{"compound": "Cd8S5SeTe2", "space_group": "Pmm2", "system": "neutral Te vacancy, 32-atom cell", "method": "DFT-r2SCAN", "avg. 1NN radial relaxation around the defect (+ outward, − inward) [Å]": -0.399, "greatest distance moved by any host atom [Å]": 0.724}
{"compound": "U2RhC2(001)", "space_group": "I4/mmm", "system": "6.2 Å film", "method": "DFT-r2SCAN", "remark": "doubtful: the cell isn't fully relaxed", "D(E) averaged from about 0.2 eV below to about 0.2 eV above E_F [states/eV per atom]": 1.330, "spin polarisation in the vicinity of the Fermi level [%]": 88.53, "max. atomic spin moment m_s [μB]": 1.626}
{"compound": "ZrZnGa2", "space_group": "P4/mmm", "method": "vdW-DF2", "D(E) averaged from about 0.4 eV below to about 0.4 eV above E_F [states/eV per atom]": 0.291}
{"compound": "Mg2Al3B10", "space_group": "P6/mmm", "system": "Ga atom occupying an Al lattice site (site 1 of 2), 16.7% Ga", "method": "DFT-r2SCAN", "unit-cell parameter a [Å]": 3.029, "c-axis lattice parameter [Å]": 16.74, "⟨d⟩ from the doped site to its 12 NNs [Å]": 2.414, "relative change in mean atomic volume [%]": 0.881}
{"compound": "Ca2Ru3O8", "space_group": "P1", "system": "Sb substituting for Ru (site 2 of 3), 1 in 6", "method": "r2SCANh", "calculated maximum gap around the Fermi energy [eV]": 0.809, "calculated occupied-unoccupied gap [eV]": 0.809, "total spin magnetic moment of the cell [μB]": 5, "max. atomic spin moment m_s [μB]": 1.261}
{"compound": "WSi", "space_group": "P4/nmm", "system": "Ge atom occupying a Si lattice site, 1 in 16", "method": "DFT-PBEsol", "D(E) averaged from about 0.4 eV below to about 0.4 eV above E_F [states/eV per atom]": 0.277}
{"compound": "ZnInPS", "space_group": "R3m", "system": "Ag atom occupying a Zn lattice site, 1 in 7", "method": "DFT-r2SCAN", "substitution energy [eV]": 1.80}
{"compound": "Y5CuGa4", "space_group": "P4/mmm", "method": "DFT-PBEsol", "lowest Γ-point phonon frequency excluding acoustic modes (imaginary reported as negative) [cm⁻¹]": 51.08}
{"compound": "Cd2HgTe3", "space_group": "Cc", "system": "(010) surface, 20.7 Å film", "method": "Stillinger-Weber (force field)", "γ_surf [J/m²]": 0.50}
{"compound": "ScAu2Si", "space_group": "Cmcm", "method": "DFT-HSE06", "D(E) averaged from about 0.2 eV below to about 0.2 eV above E_F [states/eV per atom]": 0.279}
{"compound": "TiSi", "space_group": "Cmmm", "system": "(100) surface, 5.4 Å film", "method": "DFT-r2SCAN", "D(E) averaged from about 0.2 eV below to about 0.2 eV above E_F [states/eV per atom]": 0.762}
{"compound": "TiNbMo4Ru2(10-10)", "space_group": "R-3m", "system": "6.4 Å film", "method": "DFT-PBEsol", "WF [eV]": 4.08}
{"compound": "CoIn8(10-10)", "space_group": "P-62m", "system": "13.5 Å film", "method": "DFT-HSE06", "D(E) averaged from about 0.2 eV below to about 0.2 eV above E_F [states/eV per atom]": 0.399}
{"compound": "CaY2Ag6", "space_group": "P6/mmm", "system": "(10-10) surface, 14.0 Å film", "method": "DFT-HSE06", "remark": "doubtful: it includes the strain energy of another functional's geometry", "γ_surf [J/m²]": 0.97}
{"compound": "V2MoSe6", "space_group": "C2/m", "system": "2D sheet, 1 layer", "method": "DFT-r2SCAN", "remark": "doubtful: the average over energy may be far from the value at the Fermi level itself, and can even change the other way", "D(E) averaged from about 0.2 eV below to about 0.2 eV above E_F [states/eV per atom]": 0.298}
{"compound": "Pd2In3", "space_group": "P-3m1", "system": "Nb atom occupying a Pd lattice site, 8.33% Nb", "method": "r2SCAN-L", "D(E) averaged from about 0.4 eV below to about 0.4 eV above E_F [states/eV per atom]": 0.386}